Simulation summary

CaFePN [P4/nmm] by r2SCAN => elastic constant C33 294.4 GPa, elastic constant C44 90.14 GPa, ν_VRH 0.250, polycrystalline P-wave velocity 7.774 km s⁻¹, transverse elastic wave velocity in the polycrystal 4.490 km s⁻¹, θ_D from the mean sound velocity 626.1 K
SnGeSiO6 [P312, no. 149], (11-20)-oriented surface, 4.8 Å film by HSE06 => theoretical min. direct gap 3.412 eV
SrMg2F6 [P-31m], (10-11) surface, 13.6 Å film by GAM => ionization potential 8.00 eV
U2Pt2In [P4/mbm], (100) surface, 7.7 Å film by PBEsol (remark: not the ground state) => magnetic moment 0.95 μB/atom
Sr2AuAsO6 [C2/m, no. 12] by r2SCAN => heat of formation -1.93 eV atom⁻¹
Ge2Si3C5 [Imm2, no. 44], two-dimensional (2D) nanosheet, 1 layer by LDA (remark: doubtful) => WF 4.63 eV
Sc3CoIn2 [P4/mmm, no. 123] by LDA => DOS within ~0.2 eV of E_F 0.703 states/eV per atom, degree of spin polarisation around E_F -11.32 %, maximum atom-resolved spin moment 0.414 Bohr magnetons
ZrAuCu [P-6m2, no. 187], Li_Cu, 1 in 12 by SOGGA11 (remark: doubtful: it includes the strain energy of another functional's geometry) => substitutional energy -0.27 eV
SrTaF7 [P21/m], Cl substituting for F (site 3 of 5), 1 in 28 by DD-r²SCANH => theoretical largest energy gap near the Fermi level 8.648 eV, theoretical HOMO-LUMO gap 8.648 eV
PdNi2Au3Sn6 [P-3m1, no. 164] by r2SCAN => DOS within ~0.4 eV of E_F 0.402 states/eV per atom
HfPt2Au [P4/mmm, no. 123], (110)-oriented surface, 12.2 Å film by PBEsol => DOS within ~0.2 eV of E_F 0.343 states/eV per atom
Pd7SnP2 [Fmmm, no. 69], (110)-oriented surface, 7.9 Å film by PBEsol => DOS within ~0.2 eV of E_F 0.412 states/eV per atom